- Ir(C₂H₄)₂(acac)/purge/H₂O/purge cycle for thermal ALD of Ir on Ir(211), doses: 10 Pa for 2 s then 100 Pa for 10 s, with 5 s purges, acac: acetylacetonate: a mean-field microkinetic model on rev-vdW-DF2 (worse than guessing on published processes) (remark: this model missed its lab check; every site acts as a step edge in the model; the model has no sink for the precursor's carbon, so any that stays limits growth; no growth of Ir, with solid C favoured; that may be false, as this functional puts deposition too far uphill) net growth per cycle (GPC) of Ir at 100 °C 0.00 atoms/nm²